Calculated properties

PBE0-D3(BJ)//ωB97X-D3(BJ) gives the gas-phase ion-pair formation e⁻ + Ru(CO)4(py) → Ru(CO)3(py)⁻ + CO⁺ + e⁻ (py: pyridine) (remark: not checked against measurements) a thermochemical threshold Eth(0 K) of 14.11 eV. ωB97M-V//ωB97X-D3(BJ) gives the gas-phase dissociative electron attachment e⁻ + Ti(SiMe3)(OMe)3 → Ti(OMe)3⁻ + SiMe3 (remark: not checked against measurements) a thermochemical threshold Eth(0 K) of 1.93 eV.